Q: What does r²SCAN give for tetragonal ScTaGa (No. 129)?
A: The reflectance (450 nm) is 49 %, the reflectance (550 nm) is 54 %, the reflectance (633 nm) is 61 % and the reflectance (650 nm) is 61 %.

Q: What does r²SCAN give for MnCuSb2 (P-3m1)?
A: The reflectance (450 nm) is 59 %, the reflectance (550 nm) is 68 %, the reflectance (633 nm) is 69 % and the reflectance (650 nm) is 69 %.

Q: What does r²SCAN give for tetragonal CaIrPtGe2 (No. 129)?
A: The reflectance (450 nm) is 49 %, the reflectance (550 nm) is 53 %, the reflectance (633 nm) is 57 % and the reflectance (650 nm) is 58 %.

Task: estimate the r²SCAN result for trigonal Ti4CAs2P (No. 164).
Answer: reflectance (450 nm) 45 %, reflectance (550 nm) 49 %, reflectance (633 nm) 53 % and reflectance (650 nm) 54 %

Task: estimate the r²SCAN result for orthorhombic Zr3NiPt2ZnAl2 (No. 38).
Answer: reflectance (450 nm) 52 %, reflectance (550 nm) 57 %, reflectance (633 nm) 59 % and reflectance (650 nm) 59 %

Task: estimate the r²SCAN result for orthorhombic Ca2Ir5Ga4 (No. 69).
Answer: reflectance (450 nm) 47 %, reflectance (550 nm) 52 %, reflectance (633 nm) 59 % and reflectance (650 nm) 60 %

Q: What does r²SCAN give for cubic ZrNiRuAl (No. 216)?
A: The reflectance (450 nm) is 47 %, the reflectance (550 nm) is 44 %, the reflectance (633 nm) is 44 % and the reflectance (650 nm) is 45 %.

Q: What does r²SCAN give for YPd8P2 (C2/m)?
A: The reflectance (450 nm) is 55 %, the reflectance (550 nm) is 57 %, the reflectance (633 nm) is 62 % and the reflectance (650 nm) is 62 %.

Q: What does r²SCAN give for tetragonal MgFeRh (No. 129)?
A: The reflectance (450 nm) is 56 %, the reflectance (550 nm) is 54 %, the reflectance (633 nm) is 57 % and the reflectance (650 nm) is 57 %.

Q: What does r²SCAN give for Au2AgGe (Fm-3m)?
A: The reflectance (450 nm) is 69 %, the reflectance (550 nm) is 64 %, the reflectance (633 nm) is 62 % and the reflectance (650 nm) is 62 %.

Task: estimate the r²SCAN result for ZrCu2 (P6/mmm).
Answer: reflectance (450 nm) 54 %, reflectance (550 nm) 63 %, reflectance (633 nm) 69 % and reflectance (650 nm) 68 %

Task: estimate the r²SCAN result for D019 Fe3Ge.
Answer: reflectance (450 nm) 53 %, reflectance (550 nm) 54 %, reflectance (633 nm) 55 % and reflectance (650 nm) 55 %

Task: estimate the r²SCAN result for orthorhombic AuZn2 (No. 63).
Answer: reflectance (450 nm) 65 %, reflectance (550 nm) 60 %, reflectance (633 nm) 70 % and reflectance (650 nm) 71 %

Q: What does r²SCAN give for rhombohedral MgRuIr2Ga4 (No. 166)?
A: The reflectance (450 nm) is 49 %, the reflectance (550 nm) is 53 %, the reflectance (633 nm) is 57 % and the reflectance (650 nm) is 57 %.

Task: estimate the r²SCAN result for hexagonal Y2ZnC (No. 194).
Answer: reflectance (450 nm) 46 %, reflectance (550 nm) 48 %, reflectance (633 nm) 43 % and reflectance (650 nm) 44 %

Task: estimate the r²SCAN result for tetragonal Y2Pd4GaGe3 (No. 115).
Answer: reflectance (450 nm) 40 %, reflectance (550 nm) 52 %, reflectance (633 nm) 61 % and reflectance (650 nm) 60 %